First-principles data

Formula & Symmetry & System & Functional & Result \\
\hline
KPd$_2$O$_3$ & R$\bar{3}$m & - & DFT (r2SCAN) & theoretical Kane energy at the minimum direct band gap 0.00 eV; theoretical offset of the absorption edge above E$_g$ 0.32 eV \\
BaCaNI & R$\bar{3}$m & - & r²SCAN+rVV10 & theoretical Kane energy at the minimum direct band gap 0.01 eV \\
K$_{12}$Ti$_2$SiS$_{12}$ & P$\bar{4}$2$_1$c & gap: HSE06, wavelength: 589, thickness: 500 & DFT (r2SCAN) & theoretical Kane energy at the minimum direct band gap 0.08 eV \\
TlAsSe2 & Cm & gap: HSE06, wavelength: 589, thickness: 500 & DFT (r2SCAN) & theoretical Kane energy at the minimum direct band gap 1.99 eV \\